hydroxylated monoclinic HfO2(001), with 7.6 bridging OH per nm², then modified (OH replaced by Cl: 1.9 per nm²), recoil ejection of HfCl from the surface, HfCl launched as a whole along the outward normal, its Hf having 5 bonds to surface O and lying 2.25 Å below the outermost atom, 1.06 nm² surface cell, T = 0 K; HSE06 on r2SCAN geometries (remark: not checked against measurements); energy required to fully detach neutral HfCl without re-optimisation of either fragment: 20.47 eV